Calculated properties

Ta2O5 (100) [C2/c] with a SrPd5 (0001) [P6/mmm] overlayer was studied in r²SCAN+rVV10 (remark: this method failed a lab check: work of separation), where its work per unit area to separate the interface into two free surfaces equals 1.41 J/m^2.
Within r²SCAN+rVV10, RuO2 (110) [P42/mnm] with a TiC (100) [Fm-3m] overlayer is found to have a work per unit area to separate the interface into two free surfaces of 2.98 J/m^2, a shortest nearest-neighbor distance across the interface of 1.40 angstrom and a ΔΦ (film relative to the substrate) of -0.840 eV.
C2/c BiVO4(010) on Cmce Bi2TeO6(010) was studied in r²SCAN+rVV10, where its work per unit area to separate the interface into two free surfaces equals 1.58 J/m^2, its shortest nearest-neighbor distance across the interface equals 2.31 angstrom and its interface dipole potential equals 0.101 eV.
AgAlTe2 (101) [I-42d] with a Ca4Sb2O (001) [I4/mmm] overlayer was studied in r²SCAN+rVV10, where its work per unit area to separate the interface into two free surfaces equals 0.533 J/m^2, its shortest nearest-neighbor distance across the interface equals 2.69 angstrom and its interface dipole potential equals -0.677 eV.
Within r²SCAN+rVV10, I-42d CuAlTe2(110) on P31c Ge3N4(10-10) is found to have a work per unit area to separate the interface into two free surfaces of 1.63 J/m^2, a shortest nearest-neighbor distance across the interface of 1.78 angstrom and an interface dipole potential of -0.648 eV.
Within r²SCAN+rVV10, PtSi (101) [Pnma] with a Sn (101) [I41/amd] overlayer, coincidence cell 3 is found to have a work per unit area to separate the interface into two free surfaces of 1.81 J/m^2, a shortest nearest-neighbor distance across the interface of 2.69 angstrom and a ΔΦ (film relative to the substrate) of -1.04 eV.
Within r²SCAN+rVV10, Ni3Si (100) [Pm-3m] with a CoSi (100) [P213] overlayer, coincidence cell 2 is found to have a work per unit area to separate the interface into two free surfaces of 4.43 J/m^2, a shortest nearest-neighbor distance across the interface of 2.18 angstrom and a ΔΦ (film relative to the substrate) of -0.327 eV.
Within r²SCAN+rVV10, NdS (100) [Fm-3m] with a V3Sn (110) [Pm-3n] overlayer is found to have a work per unit area to separate the interface into two free surfaces of 2.58 J/m^2, a shortest nearest-neighbor distance across the interface of 2.33 angstrom and a ΔΦ (film relative to the substrate) of 1.37 eV.
Within r²SCAN+rVV10, Mg (0001) bonded to C-terminated W2C (110) (ζ-Fe2N type) is found to have a reversible work per unit area to separate the interface into two free surfaces of 2.38 J/m^2, a W_adh (upper limit 2 × metal surface energy) of 1.33 J/m^2, a contact angle θ of 0 deg and an interfacial distance of 1.77 angstrom.
Within r²SCAN+rVV10, V8N (110) [P42/mnm] with a Cr2AlC (10-10) [P63/mmc] overlayer is found to have a work per unit area to separate the interface into two free surfaces of 5.06 J/m^2, a shortest nearest-neighbor distance across the interface of 2.02 angstrom and a ΔΦ (film relative to the substrate) of 0.618 eV.
Within r²SCAN+rVV10, Cu (100) [Fm-3m] with a TaIr3 (100) [Pm-3m] overlayer, coincidence cell 2 is found to have a work per unit area to separate the interface into two free surfaces of 4.11 J/m^2, a shortest nearest-neighbor distance across the interface of 2.48 angstrom and a ΔΦ (film relative to the substrate) of 0.636 eV.
Within r²SCAN+rVV10, Fm-3m La(111) on P63/mmc Ru(0001) is found to have a work per unit area to separate the interface into two free surfaces of 3.55 J/m^2, a shortest nearest-neighbor distance across the interface of 2.61 angstrom and a ΔΦ (film relative to the substrate) of -1.75 eV.